First-principles data

r2SCAN+rVV10 gives the band of the bend of SiH bonded to four Si (2 modes per cell) at the reacting site after the step PH3(g) → PH2* + H* (at an adatom and the nearest rest atom (bare Si and bare Si)) on clean Si(111)-2×2 with adatoms (1.5 nm² surface cell) (remark: not checked against measurements; this method's intensities are noisy on Si and Ge, and weak ones by twofold or more; the product may have lower forms) an IR intensity per cell with the field normal to the surface of 0.2 km/mol.
r2SCAN+rVV10 predicts that the band of the antisymmetric deformation of CH3 bonded to In (4 modes per cell) at the reacting site after the step O-H* + InMe3 → O-InMe2* + CH4 on α-cristobalite SiO2(101) with 4.9 single silanols per nm² (1.6 nm² cell) (remark: not checked against measurements; the product may have lower forms) has an IR intensity per cell with the field normal to the surface of 2.7 km/mol.